Calculated properties

compound	space group	case	functional	remark	result
Sr2Al6O11	Pnnm, No. 58	holes	r2SCAN + SOC	The holes are so heavy that they may hop rather than move in bands, which the calculation assumes	Seebeck coefficient at 900 K (doping 1e+18 per cm³) 739 μV/K; Seebeck coefficient at 900 K (doping 1e+19 per cm³) 541 μV/K; Seebeck coefficient at 900 K (doping 1e+20 per cm³) 342 μV/K; Seebeck coefficient at 900 K (doping 1e+21 per cm³) 140 μV/K
half-Heusler TaCoSn	-	holes	HSE06 + SOC	-	Seebeck coefficient at 900 K (doping 1e+18 per cm³) 872 μV/K; Seebeck coefficient at 900 K (doping 1e+19 per cm³) 688 μV/K; Seebeck coefficient at 900 K (doping 1e+20 per cm³) 490 μV/K; Seebeck coefficient at 900 K (doping 1e+21 per cm³) 296 μV/K
Bi3InS6	R3m	holes	r2SCAN + SOC	The undoped crystal's own electrons and holes change the coefficient by 10 μV/K or more up to 10¹⁸ per cm³ at 600 K and up to 10¹⁹ at 900 K, and the second set's often at heavier doping and lower temperature too. Those values, of which some even have their sign reversed, hang on the gap, and on giving electrons and holes the same relaxation time. r2SCAN usually makes a gap too narrow. HSE06 gives these bands a gap of 0.81 eV	Seebeck coefficient at 900 K (doping 1e+18 per cm³) -128 μV/K
AuAsSe	Pca21, No. 29	holes	r2SCAN + SOC	The undoped crystal's own electrons and holes change the coefficient by 10 μV/K or more up to 10¹⁹ per cm³ at 600 K and up to 10¹⁹ at 900 K, and the second set's often at heavier doping and lower temperature too. Those values, of which some even have their sign reversed, hang on the gap, and on giving electrons and holes the same relaxation time. r2SCAN usually makes a gap too narrow. HSE06 gives these bands a gap of 0.71 eV	Seebeck coefficient at 900 K (doping 1e+18 per cm³) -9 μV/K
Cd5OS4	I-4m2, No. 119	holes	HSE06 + SOC	-	Seebeck coefficient at 900 K (doping 1e+18 per cm³) 749 μV/K; Seebeck coefficient at 900 K (doping 1e+19 per cm³) 550 μV/K; Seebeck coefficient at 900 K (doping 1e+20 per cm³) 354 μV/K; Seebeck coefficient at 900 K (doping 1e+21 per cm³) 169 μV/K